{"compound": "hexafluorobutadiene adsorbed on bare Rh(111)", "system": "coverage 1.01 per nm², intact", "method": "r2SCAN+rVV10", "shortest C(adsorbate)-Rh(surface) bond length [Å]": 2.02, "largest Δd(C-C) on adsorption [Å]": 0.179, "largest adsorption-induced change in C-F bond length [Å]": 0.100}